## PtPdSe4 (P21/c), +1% (001) biaxial strain
rev-vdW-DF2 results
remark: doubtful
E(ε) − E(0): 1.881 meV/atom

## Ge3SeTe2 (C2/m), at 4 GPa
r2SCAN results
cell length a: 7.023 Å
unit-cell parameter b: 12.17 Å
lattice constant c: 7.012 Å
volumetric mass density: 6.493 g cm⁻³
avg. NN distance rNN: 2.823 Å
min. Se–1NN distance: 2.794 Å

## defect chalcopyrite MnGa2S4, collinear AFM, moments changing sign from one (110) plane to the next
PBE results
remark: doubtful: it includes the strain energy of another functional's geometry
energy relative to the FM-initialized state: -3.92 meV per Mn atom

## ordered MgS0.5Se0.5 (Cm)
PBEsol results
computed minimum direct band gap: 2.753 eV